First-principles data

## Y4GaPS2 (P2/m)
r2SCAN results
C46: 20.2 GPa

## HgSnS (P3m1)
r2SCAN+rVV10 results
C11: 43.8 GPa
C12: 15.3 GPa
C13: 15.7 GPa
C33: 19.5 GPa
C44: 2.5 GPa
C14: -3.4 GPa

## BaCaPtO3 (C2/m)
r2SCAN results
C11: 234 GPa
C12: 63.8 GPa
C13: 66.0 GPa
C22: 305 GPa
C23: 56.9 GPa
C33: 137 GPa

## C18H14N4O6Zn (P-1)
r2SCAN+rVV10 results
C11: 20.7 GPa
C12: 16.3 GPa
C13: 10.5 GPa
C22: 31.2 GPa
C23: 23.3 GPa
C33: 61.9 GPa

## BaSr5Mg4 (P4/mmm)
r2SCAN results
C11: 25.8 GPa
C12: 11.6 GPa
C13: 12.1 GPa
C33: 24.7 GPa
C44: 14.5 GPa
C66: 14.8 GPa

## Ga2Al2GeO8 (C2/m)
r2SCAN results
C11: 215 GPa
C12: 142 GPa
C13: 123 GPa
C22: 432 GPa
C23: 110 GPa
C33: 352 GPa

## MgTi2Si4O12 (P1)
r2SCAN+U results
C11: 260 GPa
C12: 82.8 GPa
C13: 79.4 GPa
C22: 223 GPa
C23: 80.0 GPa
C33: 212 GPa

## CaSe2O5 (Pbca)
r2SCAN results
C11: 46.0 GPa
C12: 13.6 GPa
C13: 24.2 GPa
C22: 68.1 GPa
C23: 26.4 GPa
C33: 70.1 GPa

## SrPdSn2 (Cmcm)
r2SCAN results
C11: 83.7 GPa
C12: 47.0 GPa
C13: 28.6 GPa
C22: 107 GPa
C23: 61.4 GPa
C33: 109 GPa

## scheelite SrWO4 (I4_1/a)
r2SCAN results
C11: 125 GPa
C12: 62.6 GPa
C13: 45.3 GPa
C33: 109 GPa
C44: 34.9 GPa
C66: 46.4 GPa

## Cu4Ge3SiO12 (Pmm2)
r2SCAN+rVV10 results
C11: 351 GPa
C12: 30.1 GPa
C13: 38.4 GPa
C22: 48.7 GPa
C23: 43.4 GPa
C33: 72.3 GPa

## Ag2HfTe3 (P2_1/m)
r2SCAN+rVV10 results
C46: 8.2 GPa

## Sr2Au5Sn2 (C2/m)
r2SCAN results
C46: -7.7 GPa

## RbCu2VS4 (Ama2)
r2SCAN results
C44: 14.3 GPa
C55: 11.9 GPa
C66: 5.3 GPa

## RhPtZnGa (Pmmm)
r2SCAN results
C44: 106 GPa
C55: 88.5 GPa
C66: 97.5 GPa

## CoV(PO4)2 (P2_1/m)
r2SCAN+U results
C11: 143 GPa
C12: 6.6 GPa
C13: 64.4 GPa
C22: 124 GPa
C23: 6.3 GPa
C33: 169 GPa